Crystal & Method & Remark & Thermochemical threshold at 0 K [eV] \\
\hline
Ge–H bond scission on electron attachment to gas-phase GeH giving Ge⁻ and neutral H & ωB97M-V//ωB97X-D3(BJ) & not checked against measurements & 1.65 \\
gas-phase DEA reaction RuOCl2 + e⁻ → RuCl2⁻ + O & r2SCAN-D4//ωB97X-D3(BJ) & not checked against measurements; a ground state's spin is unsure & 2.13 \\
gas-phase EI fragmentation pathway SiF(SH) + e⁻ → [SiF]⁺ + SH + 2e⁻ & B2GP-PLYP-D3(BJ)//ωB97X-D3(BJ) & not checked against measurements & 11.02 \\
gas-phase dissociative ionization e⁻ + GeMe3(CH2tBu) → GeMe3 + CH2tBu⁺ (rearranged) + 2 e⁻ & r2SCAN-D4//ωB97X-D3(BJ) & not checked against measurements & 9.48 \\